With HISS + one-dimensional multiphonon theory with HSE06 coupling, we obtain for Pt on Ga's site in InGaZnO4 (P2/m) (with its cations ordered, net spin 1 μB at charge 0 and 0 μB at charge -1) (remark: such values missed their lab check badly, and real capture can be far faster) a direct multiphonon capture cross-section at 300 K (electron capture at charge 0) of 1.8e-14 cm².
Calculations on Cr_Ga in wurtzite gallium nitride (P6_3mc) (net spin 2 μB at charge +1 and 3 μB at charge 0) with HISS + one-dimensional multiphonon theory with HSE06 coupling (remark: such values missed their lab check badly, and real capture can be far faster) yield a direct multiphonon capture cross-section at 300 K (hole capture at charge 0) of 4.6e-19 cm².
Calculations on Os_Si in α-quartz silica (net spin 3 μB at charge -1 and 2 μB at charge -2, in a metastable form at charge -1) with HISS + one-dimensional multiphonon theory with HSE06 coupling (remark: the repulsion is overstated; depends on where the coupling is taken; such values missed their lab check badly, and real capture can be far faster) yield a direct multiphonon capture cross-section at 300 K (electron capture at charge -1) of 5.8e-24 cm².
Calculations on P on Si's site next to interstitial H in 4H-SiC (P63mc) (on the hexagonal site of Si, net spin 1 μB at charge +1 and 0 μB at charge 0, in a metastable form at charge 0) with HISS + one-dimensional multiphonon theory with HSE06 coupling (remark: one charge is never the lowest (negative U); other routes probably dominate; such values missed their lab check badly, and real capture can be far faster) yield a direct multiphonon capture cross-section at 300 K (hole capture at charge 0) of 5.2e-22 cm².
Calculations on V_Ga in beta-gallium oxide (C2/m) (on the Ga site with 4 O neighbours at a mean 1.84 Å, net spin 2 μB at charge +1 and 1 μB at charge 0) with HISS + one-dimensional multiphonon theory with HSE06 coupling (remark: the same atoms are lower as another defect; one charge is never the lowest (negative U); the host also self-traps holes; such values missed their lab check badly, and real capture can be far faster) yield a direct multiphonon capture cross-section at 300 K (hole capture at charge 0) of 2.7e-17 cm².
With DD-r²SCAN + one-dimensional multiphonon theory with HSE06 coupling, we obtain for Fe on In's site in bixbyite In2O3 (Ia-3) (on the In site with 6 O neighbours at a mean 2.18 Å, net spin 3 μB at charge +2 and 4 μB at charge +1, in a metastable form at charge +1) (remark: from an extrapolated curve; other routes probably dominate; depends on where the coupling is taken; such values missed their lab check badly, and real capture can be far faster) a direct multiphonon capture cross-section at 300 K (electron capture at charge +2) of 3.8e-23 cm².
Calculations on Te_O in monoclinic zirconia (P2_1/c) (on the O site with 4 Zr neighbours at a mean 2.21 Å, net spin 1 μB at charge +5 and 0 μB at charge +4, in a metastable form at charge +4) with HISS + one-dimensional multiphonon theory with HSE06 coupling (remark: it has rearranged away from the named sites; one charge is never the lowest (negative U); an unsure charge correction; the host also self-traps holes; the repulsion is overstated; depends on where the coupling is taken; such values missed their lab check badly, and real capture can be far faster) yield a direct multiphonon capture cross-section at 300 K (hole capture at charge +4) of 5.5e-24 cm².
With HISS + one-dimensional multiphonon theory with HSE06 coupling, we obtain for Pt on Si's site next to Sn on Si's site in diamond cubic Si (Fd-3m) (net spin 0 μB at charge 0 and 1 μB at charge -1) (remark: the spin is unsure; from an extrapolated curve; such values missed their lab check badly, and real capture can be far faster) a direct multiphonon capture cross-section at 300 K (electron capture at charge 0) of 1.4e-15 cm².
Calculations on Mn_i in germanium-I (net spin 5 μB at charge +2 and 4 μB at charge +1) with DD-r²SCAN + one-dimensional multiphonon theory with HSE06 coupling (remark: the carrier changes its orbital on the way; from an extrapolated curve; other routes probably dominate; such values missed their lab check badly, and real capture can be far faster) yield a direct multiphonon capture cross-section at 300 K (electron capture at charge +2) of 4e-18 cm².
With HSE06 + one-dimensional multiphonon theory, we obtain for Mn_i in zinc-blende SiGe (an ordered alloy, net spin 5 μB at charge +2 and 4 μB at charge +1) (remark: the carrier changes its orbital on the way; other routes probably dominate; such values missed their lab check badly, and real capture can be far faster) a direct multiphonon capture cross-section at 300 K (hole capture at charge +1) of 6.9e-18 cm², a direct multiphonon capture cross-section at 150 K (hole capture at charge +1) of 3.7e-19 cm², a direct multiphonon capture cross-section at 450 K (hole capture at charge +1) of 3.3e-17 cm², a direct multiphonon capture coefficient at 300 K (hole capture at charge +1) of 1.2e-10 cm³/s and an activation energy of the capture cross-section near 300 K (hole capture at charge +1) of 0.11 eV.
With DD-r²SCAN + one-dimensional multiphonon theory with HSE06 coupling, we obtain for Se on O's site in monoclinic HfO2 (P21/c) (on the O site with 3 Hf neighbours at a mean 2.08 Å, net spin 1 μB at charge +3 and 0 μB at charge +2) (remark: it has rearranged away from the named sites; one charge is never the lowest (negative U); the host also self-traps holes; other routes probably dominate; the repulsion is overstated; such values missed their lab check badly, and real capture can be far faster) a direct multiphonon capture cross-section at 300 K (hole capture at charge +2) of 1.4e-23 cm².
Calculations on Be_C in diamond (carbon) (net spin 1 μB at charge -1 and 0 μB at charge -2) with r²SCAN + one-dimensional multiphonon theory with HSE06 coupling (remark: the carrier changes its orbital on the way; from an extrapolated curve; other routes probably dominate; such values missed their lab check badly, and real capture can be far faster) yield a direct multiphonon capture cross-section at 300 K (hole capture at charge -2) of 3e-19 cm².
Calculations on Mn_Hf in HZO (HfZrO4) (Pc) (net spin 2 μB at charge +1 and 3 μB at charge 0) with r²SCAN + one-dimensional multiphonon theory with HSE06 coupling (remark: the spin is unsure; may be a broken-symmetry spin state; the host also self-traps holes; from an extrapolated curve; such values missed their lab check badly, and real capture can be far faster) yield a direct multiphonon capture cross-section at 300 K (hole capture at charge 0) of 6.2e-17 cm².
Calculations on the (Be_Al + V_Al) complex in w-aluminum nitride (net spin 2 μB at charge +2 and 1 μB at charge +1) with HSE06 + one-dimensional multiphonon theory (remark: the same atoms are lower as another defect; from an extrapolated curve; such values missed their lab check badly, and real capture can be far faster) yield a direct multiphonon capture cross-section at 300 K (hole capture at charge +1) of 4.5e-18 cm², a direct multiphonon capture cross-section at 150 K (hole capture at charge +1) of 6e-19 cm², a direct multiphonon capture cross-section at 450 K (hole capture at charge +1) of 1.1e-17 cm², a direct multiphonon capture coefficient at 300 K (hole capture at charge +1) of 4.2e-11 cm³/s and an activation energy of the capture cross-section near 300 K (hole capture at charge +1) of 0.06 eV.
Calculations on Ga_P in zinc-blende indium phosphide (net spin 1 μB at charge -1 and 0 μB at charge -2) with DD-r²SCAN + one-dimensional multiphonon theory with HSE06 coupling (remark: other routes probably dominate; such values missed their lab check badly, and real capture can be far faster) yield a direct multiphonon capture cross-section at 300 K (electron capture at charge -1) of 1.3e-17 cm².
Calculations on Au_i in β-silicon nitride (P6_3/m) (net spin 1 μB at charge -2 and 0 μB at charge -3) with HSE06 + one-dimensional multiphonon theory (remark: one charge is never the lowest (negative U); the repulsion is overstated; depends on where the coupling is taken; such values missed their lab check badly, and real capture can be far faster) yield a direct multiphonon capture cross-section at 300 K (electron capture at charge -2) of 6.5e-20 cm², a direct multiphonon capture cross-section at 150 K (electron capture at charge -2) of 2.1e-21 cm², a direct multiphonon capture cross-section at 450 K (electron capture at charge -2) of 3.1e-19 cm², a direct multiphonon capture coefficient at 300 K (electron capture at charge -2) of 9e-13 cm³/s and an activation energy of the capture cross-section near 300 K (electron capture at charge -2) of 0.11 eV.
With r²SCAN + one-dimensional multiphonon theory with HSE06 coupling, we obtain for Mn on Zn's site in wurtzite ZnO (P63mc) (net spin 4 μB at charge +1 and 5 μB at charge 0) (remark: from an extrapolated curve; such values missed their lab check badly, and real capture can be far faster) a direct multiphonon capture cross-section at 300 K (hole capture at charge 0) of 1e-14 cm².
Calculations on Pt_Ga in CuAu-I ordered InGaAs2 (P-4m2) (net spin 0 μB at charge +1 and 1 μB at charge 0) with r²SCAN + one-dimensional multiphonon theory with HSE06 coupling (remark: the spin is unsure; from an extrapolated curve; such values missed their lab check badly, and real capture can be far faster) yield a direct multiphonon capture cross-section at 300 K (hole capture at charge 0) of 2.7e-14 cm².